Simulation summary

cubic Ba₃Rh₄In₄ (space group I4̄3m)
functional: r2SCAN meta-GGA
Rh–In nearest-neighbor distance: 2.66 angstrom
Ba–In nearest-neighbor distance: 3.41 angstrom

Rb3AgNp2O9 (space group P-3m1)
functional: r2SCAN meta-GGA
Np–O nearest-neighbor distance: 1.93 angstrom
Ag–O nearest-neighbor distance: 2.43 angstrom
Rb–O nearest-neighbor distance: 3.01 angstrom

monoclinic Sr₂LaRuO₆ (space group C2/m)
functional: r2SCAN meta-GGA
Ru–O nearest-neighbor distance: 1.96 angstrom
La–O nearest-neighbor distance: 2.35 angstrom
Sr–O nearest-neighbor distance: 2.55 angstrom

orthorhombic K₂NiVS₄ (space group Fddd)
functional: r2SCAN meta-GGA
V–S nearest-neighbor distance: 2.17 angstrom
Ni–S nearest-neighbor distance: 2.24 angstrom
K–S nearest-neighbor distance: 3.31 angstrom